Simulation summary

compound  symmetry  case  functional  cell parameter a [Å]  unit-cell edge length c [Å]  average nearest-neighbor distance at the 6-coordinate dopant site [Å]  ΔV_atom/V_atom [%]
rhombohedral SnPbSe₂  No. 166  substitutional Ga on the Sn site, 1 in 7  DFT (PBE)  4.326  21.26  3.049  -0.633